## dimerized Ge(100)-(2×1) surface saturated with one H atom per dimer atom, SnCl4 adsorbed, 1.28 nm² cell
r²SCAN+rVV10 results
supercell dipole moment change due to adsorption, positive when the positive end points to the vacuum: -0.08 e Å
zero-point vibrational energy correction to E_ads: 0.01 eV
adsorption entropy ΔS_ads at 250 °C and 1 bar, harmonic approximation: -154 J/(mol K)

## Pca2_1 Hf0.5Zr0.5O2 (011) slab in vacuum (8 cation layers), polar axis c, Hf and Zr in alternate planes, with 1 × (F⁻ added on the positive face and O replaced by F on the negative face) per 37 Å² cell
r²SCAN+rVV10 results
remark: not checked against measurements
out-of-plane distance between metal-ion layers 1 and 2, numbered from the positively poled face: 1.394 Å
out-of-plane distance between metal-ion layers 2 and 3, numbered from the positively poled face: 1.975 Å
out-of-plane distance between metal-ion layers 3 and 4, numbered from the positively poled face: 1.722 Å
out-of-plane distance between metal-ion layers 4 and 5, numbered from the positively poled face: 1.839 Å
out-of-plane distance between metal-ion layers 5 and 6, numbered from the positively poled face: 1.738 Å
out-of-plane distance between metal-ion layers 6 and 7, numbered from the positively poled face: 1.875 Å